DFT results

formula & space group & functional & remark & average volume per atom [A^3/atom] \\
\hline
intermetallic ScTiCu$_4$In$_2$ & No. 123 & DFT (PBEsol) & - & 15.8 \\
BiSb$_3$Se$_8$ & No. 1 & r2SCAN+D3(BJ) & - & 28.5 \\
Hf2 Pt1 Se6 Te2 V1 & Pm, no. 6 & r2SCAN+D3(BJ) & - & 24.6 \\
Ta$_4$SnC$_2$P & No. 187 & PET-MAD-S 1.6 (machine-learned potential) & - & 14.7 \\
Nb$_2$CN & No. 44 & DFT (r2SCAN) & - & 11.2 \\
hafnium niobium cobalt antimonide (Hf$_3$Nb$_3$CoSb$_2$) & No. 189 & DFT (LDA) & - & 18.3 \\
NaH2I & P21/m & r2SCAN+D3(BJ) & - & 23.0 \\
V$_{12}$Mo$_2$SiGe & No. 202 & DFT (r2SCAN) & - & 13.6 \\
Hf$_2$Ta$_6$Si$_3$Ge & No. 5 & SevenNet-0 (machine-learned potential) & - & 17.0 \\
CdHg$_4$SSe$_4$ & No. 119 & Stillinger-Weber (force field) & - & 27.4 \\
intermetallic W$_5$Mo$_4$ & No. 12 & DFT (PBEsol) & - & 15.5 \\
strontium cadmium nickel oxide (SrCdNi$_6$O$_8$) & No. 200 & DFT (PBEsol) & - & 10.1 \\
intermetallic MgTiTa & No. 129 & DFT (PBEsol) & - & 18.8 \\
intermetallic Ti$_6$CoCu$_5$ & No. 12 & DFT (r2SCAN) & doubtful & 14.2 \\
intermetallic Cr$_9$CoIr$_2$ & No. 71 & DFT (PBEsol) & - & 11.7 \\
As$_4$Te$_3$ & No. 12 & SG4 & - & 24.4 \\